Computed values

formula & symmetry & case & theory & result & experiment \\
\hline
AlCuO$_6$Sn$_2$ & R3 & - & HSE06 & softest optical mode frequency at q = 0 (negative if unstable) 96.67 1/cm & - \\
InRhZr$_4$ & P4/mmm & - & HSE06 & softest optical mode frequency at q = 0 (negative if unstable) 72.74 1/cm & - \\
SiO2 & P21 & at 4 GPa & r2SCAN & softest optical mode frequency at q = 0 (negative if unstable) 57.62 1/cm; average high-frequency dielectric constant 2.320; n$_∞$ (orientational average) 1.523 & SiO2 (amorphous) at ambient pressure: electronic permittivity = 2.13, refractive index = 1.46 (glass) \\
rhombohedral BaTiO3 & R3m & +1.6% biaxial strain in the (11-20) plane, other dimensions held & PBEsol & softest optical mode frequency at q = 0 (negative if unstable) 147.4 1/cm; average high-frequency dielectric constant 5.700; n$_∞$ (orientational average) 2.387 & unstrained BaTiO3 (P4mm): electronic permittivity = 5.76 (square of refractive index), refractive index = 2.4 (average) \\